1. trigonal Ta₃Ba₂NaO₉ (P3̄m1), substitutional S on the O site (S_O) (4-fold site), 1 in 18: LDA (remark: doubtful: it includes the strain energy of another functional's geometry) substitution energy E_sub 4.02 eV
2. CuMoO4-III (P-1), Ru substituting for Mo, 1 in 4: PBEsol (remark: not the ground state; doubtful) substitution energy E_sub 4.18 eV
3. cubic K₂RbP (Fm3̄m), substitutional As on the P site (As_P), 1 in 8: r2SCAN substitution energy E_sub -0.48 eV
4. HgP2 (P43212), Te substituting for P (next to 2 P), 1 in 32: HSE06 substitution energy E_sub 1.52 eV
5. rhombohedral PtLa₈As₃Te₄ (R3̄m), substitutional Br on the Te site (Br_Te) (site 1 of 2), 1 in 8: PBEsol substitution energy E_sub 0.05 eV
6. monoclinic Ba₂SiTe₄ (P2₁/m), substitutional Sr on the Ba site (Sr_Ba) (site 2 of 2), 1 in 8: r2SCAN substitution energy E_sub 0.56 eV
7. hexagonal Co₃ZrB₂ (P6/mmm), substitutional C on the B site (C_B), 1 in 12: PBEsol substitution energy E_sub 1.11 eV
8. dicalcium stannate (Ca$_{2}$SnO$_{4}$) (Pbam, no. 55), tin-site rhenium, site fraction 1/4: PET-OMat-S+D3(BJ) (machine-learned potential) substitution energy E_sub 2.08 eV
9. cubic gold (Im3̄m), substitutional Co impurity (Co_Au), 1 in 32: PBEsol substitution energy E_sub 1.02 eV
10. tetragonal CoIr₂Ru (I4̄m2), substitutional Mn on the Ir site (Mn_Ir) (site 1 of 2), 1 in 16: PET-OMat-S (machine-learned potential) substitution energy E_sub -0.09 eV
11. monoclinic Sn₃WS₅Se₃ (Cm), substitutional As on the S site (As_S) (site 1 of 3), 1 in 10: HSE06 substitution energy E_sub 1.12 eV
12. monoclinic GaInN₂ (Cm), substitutional Ge on the In site (Ge_In) (site 2 of 4), 1 in 8: HSE06 (remark: doubtful: it includes the strain energy of another functional's geometry) substitution energy E_sub 0.66 eV
13. tetragonal InAg₃Mg₄ (P4/mmm), substitutional Tl on the In site (Tl_In), 1 in 4: optB86b-vdW (remark: doubtful: it includes the strain energy of another functional's geometry) substitution energy E_sub 0.17 eV
14. cubic spinel germanium(IV) nitride, substitutional W on the Ge site (W_Ge) (6-fold site), 1 in 24: HSE06 (remark: doubtful: it includes the strain energy of another functional's geometry) substitution energy E_sub 1.48 eV
15. Ca5MgGa2 (Fmmm), Cd substituting for Ca (14-fold site), 1 in 20: r2SCAN substitution energy E_sub 0.07 eV
16. tetragonal Hg₃MgSe₄ (I4̄2m), substitutional Ga on the Hg site (Ga_Hg) (site 1 of 2), 1 in 12: PBEsol substitution energy E_sub -0.35 eV